Computed values

| formula | system | functional | remark | result |
|---|---|---|---|---|
| a-Ga-Zn-O (cation ratio Ga:Zn = 5:1) | O vacancy holding two H (charge +1; as two H on metals; the missing O was bonded to 2 Ga and 2 Zn; nearest metals Ga at 2.0 Å, Zn at 2.0 Å, Zn at 2.3 Å, Ga at 2.4 Å and Ga at 3.3 Å) | HSE06 on r2SCAN geometries | not checked against measurements; a learned potential made the glass; this form is never the stable one in HSE06 | rms width of the whole ESR spectrum from In, Ga and H hyperfine coupling 17.2 mT; standard deviation σ of the entire In, Ga and H hyperfine pattern in ESR after removing the nucleus with the largest contribution 6.8 mT; spin delocalization (participation ratio, fraction of the ~170-atom cell) 0.032 |
| amorphous-phase Ga2O3 | O vacancy (charge +1; the missing O was bonded to 3 Ga; nearest metals Ga at 1.9 Å, Ga at 2.0 Å, Ga at 2.2 Å, Ga at 3.1 Å and Ga at 3.3 Å) | LAK on r2SCAN geometries | not checked against measurements; a learned potential made the glass; this form is never the stable one in HSE06 | rms width of the whole ESR spectrum from In, Ga and H hyperfine coupling 110.1 mT; standard deviation σ of the entire In, Ga and H hyperfine pattern in ESR after removing the nucleus with the largest contribution 6.4 mT; spin delocalization (participation ratio, fraction of the ~180-atom cell) 0.028 |
| amorphous oxide with a metal composition of In:Ga:Zn = 1:4:1 | O vacancy (charge +1; the missing O was bonded to 3 Ga; nearest metals Ga at 1.7 Å, Ga at 2.0 Å, Ga at 2.1 Å, Ga at 2.8 Å and Ga at 3.4 Å) | r2SCAN | not checked against measurements; a learned potential made the glass; this form is never the stable one in HSE06 | rms width of the whole ESR spectrum from In, Ga and H hyperfine coupling 82.3 mT; standard deviation σ of the entire In, Ga and H hyperfine pattern in ESR after removing the nucleus with the largest contribution 21.4 mT; spin delocalization (participation ratio, fraction of the ~170-atom cell) 0.035 |
| a-InGaZnO4 at a low density of 5.53 g/cm³ | O vacancy (charge +1; the missing O was bonded to 2 In and 2 Ga; nearest metals Ga at 1.9 Å, In at 2.1 Å, Ga at 2.5 Å, In at 2.6 Å and Ga at 3.4 Å) | HSE06 on r2SCAN geometries | not checked against measurements; a learned potential made the glass; this form is never the stable one in HSE06 | rms width of the whole ESR spectrum from In, Ga and H hyperfine coupling 123.5 mT; standard deviation σ of the entire In, Ga and H hyperfine pattern in ESR after removing the nucleus with the largest contribution 62.0 mT; spin delocalization (participation ratio, fraction of the ~170-atom cell) 0.042 |
| a-In-Zn-O (cation ratio In:Zn = 1:1) | O vacancy (charge +1; the missing O was bonded to 2 In and 3 Zn; nearest metals Zn at 1.9 Å, In at 2.2 Å, Zn at 2.4 Å, Zn at 2.6 Å and In at 2.6 Å) | LAK on r2SCAN geometries | not checked against measurements; a learned potential made the glass; it may ionize in a larger cell; this form is never the stable one in HSE06 | rms width of the whole ESR spectrum from In, Ga and H hyperfine coupling 178.0 mT; standard deviation σ of the entire In, Ga and H hyperfine pattern in ESR after removing the nucleus with the largest contribution 13.3 mT; spin delocalization (participation ratio, fraction of the ~160-atom cell) 0.075 |
| a-Ga-Zn-O (cation ratio Ga:Zn = 1:5) | O vacancy (charge +1; the missing O was bonded to 1 Ga and 2 Zn; nearest metals Ga at 1.8 Å, Zn at 1.8 Å, Zn at 1.8 Å, Zn at 3.1 Å and Zn at 3.4 Å) | r2SCAN | not checked against measurements; a learned potential made the glass; this form is never the stable one in HSE06 | rms width of the whole ESR spectrum from In, Ga and H hyperfine coupling 40.2 mT; standard deviation σ of the entire In, Ga and H hyperfine pattern in ESR after removing the nucleus with the largest contribution 5.2 mT; spin delocalization (participation ratio, fraction of the ~150-atom cell) 0.081 |
| amorphous Ga-Zn oxide (Ga:Zn = 1:1) | O vacancy (charge +1; the missing O was bonded to 1 Ga and 2 Zn; nearest metals Ga at 1.6 Å, Zn at 1.9 Å, Zn at 1.9 Å, Zn at 3.4 Å and Zn at 3.5 Å) | LAK on r2SCAN geometries | not checked against measurements; a learned potential made the glass; this form is never the stable one in HSE06 | rms width of the whole ESR spectrum from In, Ga and H hyperfine coupling 26.0 mT; standard deviation σ of the entire In, Ga and H hyperfine pattern in ESR after removing the nucleus with the largest contribution 4.9 mT; spin delocalization (participation ratio, fraction of the ~160-atom cell) 0.073 |
| a-In-Zn-O (cation ratio In:Zn = 1:2) | O vacancy holding one H (charge 0; with one electron trapped on metals) | HSE06 on r2SCAN geometries | not checked against measurements; a learned potential made the glass; such forms are almost never the stable ones; most sites may ionize in a larger cell | square root of the second central moment of the full In, Ga and H EPR hyperfine pattern (mean over 5 sites) 266.3 mT; square root of the second central moment of the full In, Ga and H EPR hyperfine pattern, minimum over 5 sites 4.9 mT; rms width of the whole ESR spectrum from In, Ga and H hyperfine splittings (largest of 5 sites) 594.8 mT; 1σ spread of ΔB_rms for the full ESR pattern from In, Ga and H hyperfine splittings (5 sites) 215.0 mT |
| a-In-Ga-O (cation ratio In:Ga = 2:1) | O vacancy (charge +1; the missing O was bonded to 2 In and 1 Ga; nearest metals Ga at 1.9 Å, In at 2.0 Å, In at 2.7 Å, In at 3.3 Å and In at 3.5 Å) | LAK on r2SCAN geometries | not checked against measurements; a learned potential made the glass; it may ionize in a larger cell; this form is never the stable one in HSE06 | rms width of the whole ESR spectrum from In, Ga and H hyperfine coupling 105.8 mT; standard deviation σ of the entire In, Ga and H hyperfine pattern in ESR after removing the nucleus with the largest contribution 50.9 mT; spin delocalization (participation ratio, fraction of the ~180-atom cell) 0.053 |
| a-Ga-Zn-O (cation ratio Ga:Zn = 1:2) | O vacancy (charge +1; the missing O was bonded to 1 Ga and 3 Zn; nearest metals Ga at 1.6 Å, Zn at 2.0 Å, Zn at 2.2 Å, Zn at 2.3 Å and Zn at 3.2 Å) | r2SCAN | not checked against measurements; a learned potential made the glass; this form is never the stable one in HSE06 | rms width of the whole ESR spectrum from In, Ga and H hyperfine coupling 66.3 mT; standard deviation σ of the entire In, Ga and H hyperfine pattern in ESR after removing the nucleus with the largest contribution 4.4 mT; spin delocalization (participation ratio, fraction of the ~160-atom cell) 0.046 |
| amorphous oxide with a metal composition of In:Ga:Zn = 3:1:2 | O vacancy holding one H (charge 0; as H on metal; the missing O was bonded to 2 In, 1 Ga and 1 Zn; nearest metals Zn at 1.9 Å, Ga at 2.0 Å, In at 2.1 Å, In at 2.2 Å and Ga at 3.7 Å) | LAK on r2SCAN geometries | not checked against measurements; a learned potential made the glass; it may ionize in a larger cell; this form is never the stable one in HSE06 | rms width of the whole ESR spectrum from In, Ga and H hyperfine coupling 669.1 mT; standard deviation σ of the entire In, Ga and H hyperfine pattern in ESR after removing the nucleus with the largest contribution 36.4 mT; spin delocalization (participation ratio, fraction of the ~170-atom cell) 0.035 |
| amorphous oxide with a metal composition of In:Ga:Zn = 5:1:6 | interstitial H (charge 0; as H on metal; nearest metals Zn at 1.7 Å, In at 2.3 Å, In at 2.5 Å, In at 3.1 Å and Zn at 3.2 Å) | HSE06 on r2SCAN geometries | not checked against measurements; a learned potential made the glass; the structure isn't a minimum in HSE06; this form is never the stable one in HSE06 | rms width of the whole ESR spectrum from In, Ga and H hyperfine coupling 27.1 mT; standard deviation σ of the entire In, Ga and H hyperfine pattern in ESR after removing the nucleus with the largest contribution 18.6 mT; spin delocalization (participation ratio, fraction of the ~160-atom cell) 0.043 |
| a-Ga-Zn-O (cation ratio Ga:Zn = 2:1) | O vacancy holding one H (charge 0; as H on metal; the missing O was bonded to 3 Ga; nearest metals Ga at 1.7 Å, Ga at 1.7 Å, Ga at 2.0 Å, Ga at 3.3 Å and Zn at 3.4 Å) | r2SCAN | not checked against measurements; a learned potential made the glass; this form is never the stable one in HSE06 | rms width of the whole ESR spectrum from In, Ga and H hyperfine coupling 123.7 mT; standard deviation σ of the entire In, Ga and H hyperfine pattern in ESR after removing the nucleus with the largest contribution 18.8 mT; spin delocalization (participation ratio, fraction of the ~170-atom cell) 0.029 |
| amorphous oxide with a metal composition of In:Ga:Zn = 1:3:2 | O vacancy (charge +1; the missing O was bonded to 2 In, 1 Ga and 1 Zn; nearest metals In at 2.0 Å, In at 2.0 Å, Ga at 2.2 Å, Zn at 2.5 Å and Zn at 3.6 Å) | r2SCAN | not checked against measurements; a learned potential made the glass; this form is never the stable one in HSE06 | rms width of the whole ESR spectrum from In, Ga and H hyperfine coupling 411.6 mT; standard deviation σ of the entire In, Ga and H hyperfine pattern in ESR after removing the nucleus with the largest contribution 105.4 mT; spin delocalization (participation ratio, fraction of the ~170-atom cell) 0.047 |
| amorphous oxide with a metal composition of In:Ga:Zn = 2:1:3 | O vacancy (charge +1; the missing O was bonded to 1 In, 1 Ga and 2 Zn; nearest metals Ga at 1.8 Å, Zn at 2.2 Å, Zn at 2.3 Å, In at 2.5 Å and Zn at 3.5 Å) | r2SCAN | not checked against measurements; a learned potential made the glass; this form is never the stable one in HSE06 | rms width of the whole ESR spectrum from In, Ga and H hyperfine coupling 57.7 mT; standard deviation σ of the entire In, Ga and H hyperfine pattern in ESR after removing the nucleus with the largest contribution 10.9 mT; spin delocalization (participation ratio, fraction of the ~160-atom cell) 0.053 |
| amorphous oxide with a metal composition of In:Ga:Zn = 4:1:1 | O vacancy (charge +1; the missing O was bonded to 4 In; nearest metals In at 2.2 Å, In at 2.3 Å, In at 2.5 Å, In at 2.7 Å and Ga at 3.3 Å) | LAK on r2SCAN geometries | not checked against measurements; a learned potential made the glass; it may ionize in a larger cell; this form is never the stable one in HSE06 | rms width of the whole ESR spectrum from In, Ga and H hyperfine coupling 189.8 mT; standard deviation σ of the entire In, Ga and H hyperfine pattern in ESR after removing the nucleus with the largest contribution 134.4 mT; spin delocalization (participation ratio, fraction of the ~170-atom cell) 0.090 |
| amorphous oxide with a metal composition of In:Ga:Zn = 2:1:2 | interstitial H (charge 0; as H on metal; nearest metals Zn at 1.7 Å, Zn at 1.8 Å, In at 2.9 Å, In at 3.3 Å and In at 3.5 Å) | HSE06 on r2SCAN geometries | not checked against measurements; a learned potential made the glass; the structure isn't a minimum in HSE06; this form is never the stable one in HSE06 | rms width of the whole ESR spectrum from In, Ga and H hyperfine coupling 18.4 mT; standard deviation σ of the entire In, Ga and H hyperfine pattern in ESR after removing the nucleus with the largest contribution 10.0 mT; spin delocalization (participation ratio, fraction of the ~160-atom cell) 0.044 |
| amorphous oxide with a metal composition of In:Ga:Zn = 4:2:3 | O vacancy holding one H (charge 0; as H on metal; the missing O was bonded to 1 In, 1 Ga and 2 Zn; nearest metals In at 1.7 Å, In at 2.2 Å, In at 2.3 Å, Zn at 2.9 Å and Ga at 3.4 Å) | HSE06 on r2SCAN geometries | not checked against measurements; a learned potential made the glass; this form is never the stable one in HSE06 | rms width of the whole ESR spectrum from In, Ga and H hyperfine coupling 252.8 mT; standard deviation σ of the entire In, Ga and H hyperfine pattern in ESR after removing the nucleus with the largest contribution 62.2 mT; spin delocalization (participation ratio, fraction of the ~170-atom cell) 0.053 |
| amorphous oxide with a metal composition of In:Ga:Zn = 2:3:1 | interstitial H (charge 0; as H on metal; nearest metals Zn at 1.8 Å, Ga at 2.6 Å, Ga at 2.7 Å, Ga at 2.9 Å and Zn at 3.1 Å) | r2SCAN | not checked against measurements; a learned potential made the glass; this form is never the stable one in HSE06 | rms width of the whole ESR spectrum from In, Ga and H hyperfine coupling 18.7 mT; standard deviation σ of the entire In, Ga and H hyperfine pattern in ESR after removing the nucleus with the largest contribution 2.4 mT; spin delocalization (participation ratio, fraction of the ~170-atom cell) 0.029 |
| amorphous oxide with a metal composition of In:Ga:Zn = 1:1:2 | O vacancy holding one H (charge 0; as H on metal; the missing O was bonded to 1 In, 1 Ga and 2 Zn; nearest metals Ga at 1.8 Å, Zn at 2.3 Å, In at 2.5 Å, Zn at 2.5 Å and Ga at 3.4 Å) | HSE06 on r2SCAN geometries | not checked against measurements; a learned potential made the glass; this form is never the stable one in HSE06 | rms width of the whole ESR spectrum from In, Ga and H hyperfine coupling 581.0 mT; standard deviation σ of the entire In, Ga and H hyperfine pattern in ESR after removing the nucleus with the largest contribution 14.6 mT; spin delocalization (participation ratio, fraction of the ~160-atom cell) 0.033 |
| amorphous In-Ga-Zn oxide (In:Ga:Zn = 1:3:6) | O vacancy (charge +1; the missing O was bonded to 1 In, 1 Ga and 1 Zn; nearest metals Ga at 2.1 Å, In at 2.1 Å, Zn at 2.5 Å, Zn at 3.2 Å and Ga at 3.4 Å) | LAK on r2SCAN geometries | not checked against measurements; a learned potential made the glass; this form is never the stable one in HSE06 | rms width of the whole ESR spectrum from In, Ga and H hyperfine coupling 114.3 mT; standard deviation σ of the entire In, Ga and H hyperfine pattern in ESR after removing the nucleus with the largest contribution 45.4 mT; spin delocalization (participation ratio, fraction of the ~150-atom cell) 0.038 |
| amorphous oxide with a metal composition of In:Ga:Zn = 3:1:1 | O vacancy holding one H (charge 0; with one electron trapped on metals) | HSE06 on r2SCAN geometries | not checked against measurements; a learned potential made the glass; such forms are almost never the stable ones; most sites may ionize in a larger cell | square root of the second central moment of the full In, Ga and H EPR hyperfine pattern (mean over 5 sites) 350.7 mT; square root of the second central moment of the full In, Ga and H EPR hyperfine pattern, minimum over 5 sites 148.6 mT; rms width of the whole ESR spectrum from In, Ga and H hyperfine splittings (largest of 5 sites) 506.8 mT; 1σ spread of ΔB_rms for the full ESR pattern from In, Ga and H hyperfine splittings (5 sites) 144.5 mT |
| a-In-Ga-O (cation ratio In:Ga = 1:5) | O vacancy holding one H (charge 0; as H on metal; the missing O was bonded to 1 In and 2 Ga; nearest metals Ga at 1.8 Å, In at 2.1 Å, Ga at 2.7 Å, Ga at 3.5 Å and Ga at 3.6 Å) | LAK on r2SCAN geometries | not checked against measurements; a learned potential made the glass; it may ionize in a larger cell; this form is never the stable one in HSE06 | rms width of the whole ESR spectrum from In, Ga and H hyperfine coupling 532.9 mT; standard deviation σ of the entire In, Ga and H hyperfine pattern in ESR after removing the nucleus with the largest contribution 32.9 mT; spin delocalization (participation ratio, fraction of the ~180-atom cell) 0.043 |
| amorphous oxide with a metal composition of In:Ga:Zn = 1:2:1 | O vacancy holding two H (charge +1; as H2; the missing O was bonded to 1 In, 1 Ga and 1 Zn; nearest metals Ga at 2.0 Å, Zn at 2.0 Å, In at 2.9 Å, Ga at 3.1 Å and Ga at 3.2 Å) | LAK on r2SCAN geometries | not checked against measurements; a learned potential made the glass; this form is never the stable one in HSE06 | rms width of the whole ESR spectrum from In, Ga and H hyperfine coupling 83.6 mT; standard deviation σ of the entire In, Ga and H hyperfine pattern in ESR after removing the nucleus with the largest contribution 10.2 mT; spin delocalization (participation ratio, fraction of the ~170-atom cell) 0.034 |
| a-In-Ga-O (cation ratio In:Ga = 1:1) | O vacancy (charge +1; the missing O was bonded to 3 In and 1 Ga; nearest metals Ga at 2.1 Å, In at 2.1 Å, In at 2.3 Å, In at 2.5 Å and Ga at 3.3 Å) | HSE06 on r2SCAN geometries | not checked against measurements; a learned potential made the glass; this form is never the stable one in HSE06 | rms width of the whole ESR spectrum from In, Ga and H hyperfine coupling 245.4 mT; standard deviation σ of the entire In, Ga and H hyperfine pattern in ESR after removing the nucleus with the largest contribution 44.8 mT; spin delocalization (participation ratio, fraction of the ~180-atom cell) 0.048 |
| a-In-Zn-O (cation ratio In:Zn = 1:3) | O vacancy (charge +1; the missing O was bonded to 1 In and 3 Zn; nearest metals Zn at 2.0 Å, Zn at 2.2 Å, In at 2.4 Å, Zn at 2.8 Å and Zn at 3.4 Å) | LAK on r2SCAN geometries | not checked against measurements; a learned potential made the glass; it may ionize in a larger cell; this form is never the stable one in HSE06 | rms width of the whole ESR spectrum from In, Ga and H hyperfine coupling 12.9 mT; standard deviation σ of the entire In, Ga and H hyperfine pattern in ESR after removing the nucleus with the largest contribution 11.0 mT; spin delocalization (participation ratio, fraction of the ~150-atom cell) 0.076 |
| a-In-Ga-O (cation ratio In:Ga = 1:2) | O vacancy (charge +1; the missing O was bonded to 1 In and 2 Ga; nearest metals Ga at 1.5 Å, Ga at 2.1 Å, In at 2.2 Å, Ga at 3.4 Å and Ga at 3.4 Å) | HSE06 on r2SCAN geometries | not checked against measurements; a learned potential made the glass; this form is never the stable one in HSE06 | rms width of the whole ESR spectrum from In, Ga and H hyperfine coupling 186.5 mT; standard deviation σ of the entire In, Ga and H hyperfine pattern in ESR after removing the nucleus with the largest contribution 32.2 mT; spin delocalization (participation ratio, fraction of the ~180-atom cell) 0.041 |